Compound  Case  Functional  Remark  Shortest bond length Co-Co [Å]  Longest bond length Co-Co [Å]  Shortest bond length Co-C (to the adsorbate) [Å]  Longest bond length Co-C (to the adsorbate) [Å]
adsorbate-free Co(0001)  surface Co atom (bonded to 9 Co, and to 2 C of the adsorbate; 0.1 Å above the adsorbate-free surface's top heavy atom) beside intact adsorbed CoCp2, at a coverage of 1.19/nm²  r2SCAN+rVV10  partly dissociated, with a bond stretched by over 18%; at best metastable, as a reacted form is lower  2.45  2.52  2.33  2.40